crystal; space group; case; method; remark; result
TaCrGaC; P-6m2; W substituting for Ta, 1 in 8; HSE12; -; "density of electronic states g(E) within roughly 0.4 eV on either side of the Fermi level 0.235 states/eV per atom; spin polarization around the Fermi energy 40.64 %; total spin magnetic moment of the cell 19.86 Bohr magnetons; largest on-site spin moment 2.726 Bohr magnetons"
rhombohedral MgScAu4Al2; R-3m, #166; Al_Au⁰ (next to 4 Al, 6 Au, 3 Mg and 1 Sc), 32-atom supercell; mTASK; -; density of electronic states g(E) within roughly 0.4 eV on either side of the Fermi level 0.318 states/eV per atom
ZrGaSe; P4/nmm; neutral Se-on-Ga antisite, 24-atom cell; HSE06; -; density of electronic states g(E) within roughly 0.4 eV on either side of the Fermi level 0.204 states/eV per atom
rhombohedral UNi4Pt; R3m, #160; -; r2SCAN; -; "density of electronic states g(E) within roughly 0.4 eV on either side of the Fermi level 1.158 states/eV per atom; G_H 80.57 GPa; polycrystalline Young's modulus (Hill) 213.8 GPa; maximum zone-centre vibrational frequency of the computational cell 375.8 cm⁻¹; ν (Hill average) 0.327; polycrystalline P-wave velocity 4.818 km s⁻¹"
tetragonal Ta2Pt9Al; P4/mmm, #123; Nb_Ta, site fraction 1/4; AM05; -; density of electronic states g(E) within roughly 0.4 eV on either side of the Fermi level 0.668 states/eV per atom
monoclinic La3Ni4Ga2; C2/m, #12; Al_Ga, site fraction 1/6; MGGAC; -; density of electronic states g(E) within roughly 0.4 eV on either side of the Fermi level 0.769 states/eV per atom
Ni4ZnAl3; P4/mmm; Cd substituting for Al (site 1 of 2), 1 in 12; r2SCAN+SOC; -; density of electronic states g(E) within roughly 0.4 eV on either side of the Fermi level 0.489 states/eV per atom
orthorhombic IrMoO5; Amm2, #38; Nb_Mo, site fraction 1/4; HSE06; doubtful: the average over energy may be far from the value at the Fermi level itself, and can even change the other way; density of electronic states g(E) within roughly 0.4 eV on either side of the Fermi level 0.194 states/eV per atom
orthorhombic Ca5AuSi2; Fmmm, #69; -; MS-B86bl; -; density of electronic states g(E) within roughly 0.4 eV on either side of the Fermi level 0.537 states/eV per atom
hexagonal ordered Hf2Se0.5S0.5; P-6m2, #187; Se_S⁰, 24-atom supercell; r2SCAN; -; density of electronic states g(E) within roughly 0.4 eV on either side of the Fermi level 0.432 states/eV per atom
tetragonal SrPdSn3; I4mm, #107; -; r2SCAN; -; density of electronic states g(E) within roughly 0.4 eV on either side of the Fermi level 0.305 states/eV per atom
monoclinic AgIn4Bi; Pm, #6; Pb_In (site 3 of 4), Pb doping level: 6.25%; HISS; -; density of electronic states g(E) within roughly 0.4 eV on either side of the Fermi level 0.343 states/eV per atom
hexagonal Hf4GeC2S; P-6m2, #187; Hf_i⁰, 32-atom supercell; PBEsol; -; density of electronic states g(E) within roughly 0.4 eV on either side of the Fermi level 0.344 states/eV per atom
orthorhombic Ba2AuCu; Pmc2_1, #26; Vac_Ba⁰ (next to 4 Au and 3 Cu), 32-atom supercell; LDA; -; density of electronic states g(E) within roughly 0.4 eV on either side of the Fermi level 0.625 states/eV per atom
MoV3S8; P1; -; rVV10; -; "density of electronic states g(E) within roughly 0.4 eV on either side of the Fermi level 0.484 states/eV per atom; spin polarization around the Fermi energy -19.11 %; largest on-site spin moment 0.807 Bohr magnetons"
cubic MgRhPdGa; F-43m, #216; Vac_Pd⁰, 32-atom supercell; optB88-vdW; -; density of electronic states g(E) within roughly 0.4 eV on either side of the Fermi level 0.364 states/eV per atom